Task: estimate the r²SCAN molecular dynamics result for one impact of a neutral 5 eV O atom on F-bearing amorphous SiO2, rearranged (impacting along the normal, with in-plane distances of 0.56 Å from F (1.4 Å below the surface top) and 0.92 Å from Si (2.3 Å below the surface top), at 0 K) (remark: the total energy wasn't well conserved; one trajectory, not a mean; a learned potential made the glass).
Answer: energy of the most energetic O recoil in the target 0.32 eV, energy of the most energetic Si recoil in the target 0.48 eV and energy of the most energetic F recoil in the target 1.60 eV